Calculated properties

BaEuAg2Te2F2 [P4mm] by DFT (r2SCAN) -> magnetic moment per atom 0.88 μB per atom
BiMnO6Pb [P-31c] by DFT (r2SCAN) -> magnetic moment per atom 0.00 μB per atom
Ba2Cr2CuF14Zn [C2/c] by r²SCAN+U -> magnetic moment per atom 0.25 μB per atom
Ca2Fe2O5 [Pbam] by r²SCAN+U -> magnetic moment per atom 0.00 μB per atom
Mn3MoN [Pm-3m] by DFT (r2SCAN) -> magnetic moment per atom 0.00 μB per atom
Fe10Si2Y [Immm] by DFT (r2SCAN) -> magnetic moment per atom 1.86 μB per atom [observed: Fe10Si2Y (ThMn12 type, I4/mmm): saturation moment per atom 1.004 μB (293 K)]
IrNi14Sn [Amm2] by DFT (r2SCAN) -> magnetic moment per atom 0.61 μB per atom
CoLa2Se [Cmcm] by r²SCAN+rVV10 -> magnetic moment per atom 0.00 μB per atom
Y5Si2Te2 [Cmce] by r²SCAN+rVV10 -> magnetic moment per atom 0.20 μB per atom
TlCuScBr6 [C2] by r²SCAN+rVV10 -> magnetic moment per atom 0.00 μB per atom
MnS4Sn2 [Cmmm] by DFT (r2SCAN) -> magnetic moment per atom 0.00 μB per atom
HLi2O2V [P-3m1] by DFT (r2SCAN) -> magnetic moment per atom 0.00 μB per atom
CGePu3 [P6_3/mmc] by DFT (r2SCAN) -> magnetic moment per atom 3.20 μB per atom
B2FeW2 [Immm] by DFT (r2SCAN) -> magnetic moment per atom 0.00 μB per atom
Ce2MnS6Tl2 [C2/m] by r²SCAN+rVV10 -> magnetic moment per atom 0.45 μB per atom
Be2F8KZn [R-3] by DFT (r2SCAN) -> magnetic moment per atom 0.08 μB per atom
Ga4Hf3Mn2 [C2/m] by DFT (r2SCAN) -> magnetic moment per atom 0.00 μB per atom
Li2AgF4 [C2/c] by DFT (r2SCAN) -> magnetic moment per atom 0.00 μB per atom
Br6Cs2MnNa [P-3m1] by r²SCAN+U+rVV10 -> magnetic moment per atom 0.40 μB per atom
MoTaTi2 [F-43m] by DFT (r2SCAN) -> magnetic moment per atom 0.55 μB per atom
AgF6Se [Fm-3m] by DFT (r2SCAN) -> magnetic moment per atom 0.00 μB per atom
AlCo4Ti3 [P4/mmm] by DFT (r2SCAN) -> magnetic moment per atom 0.37 μB per atom
Ce3MnRb4S8 [R-3m] by r²SCAN+rVV10 -> magnetic moment per atom 0.35 μB per atom
Ce2BiCuS5 [Pnma] by DFT (r2SCAN) -> magnetic moment per atom 0.22 μB per atom